Computed values

We ran optPBE-vdW on intermetallic La$_2$Ir$_3$CuGa$_4$ in No. 115 and found that its computed band gap is 0.00 eV.
We ran HSE06+D3(BJ) on the hafnium zirconium sulfide HfZr$_2$S$_6$ in No. 12 and found that its computed band gap is 1.70 eV.
We ran HSE06 on intermetallic ZrAu$_3$ in No. 59 (+1.5% biaxial strain in the (010) plane) and found that its computed band gap is 0.00 eV.
We ran PBEsol on cubic TiBaO$_3$ in No. 221 (at 4 GPa) and found that its computed band gap is 1.81 eV. As measured, TiBaO3 (Pm-3m) at ambient pressure has a band gap of 3.41 eV (thermal gap from high-temperature equilibrium conductivity (above 600 C), conductivity minimum vs PO2).